Computed values

| compound | space group | system | method | result |
|---|---|---|---|---|
| orthorhombic Sc₅Si₆ | No. 65 | - | r²SCAN+rVV10 | total magnetic moment per atom 0.0 μ_B/atom |
| rhombohedral Cd₄ZnS₅ | No. 160 | - | G0W0 from r²SCAN (with r²SCAN's spin-orbit coupling added) | calculated lowest direct G₀W₀ quasiparticle gap including SOC 2.43 eV; calculated G₀W₀+SOC gap difference Eg(direct) − Eg(fundamental) 0.00 eV |
| InP | - | N interstitial | the study of a defect (r²SCAN, against HSE06's band edges) | defect formation energy (DFE) with EF at the center of the band gap, under defect-favoring growth conditions 3.54 eV; energy to form the interstitial from its elemental reservoir at a mid-gap Fermi level 2.51 eV |
| tetragonal MnFeAl₄ | No. 123 | no spin | r2SCAN | bulk modulus B0 159 GPa |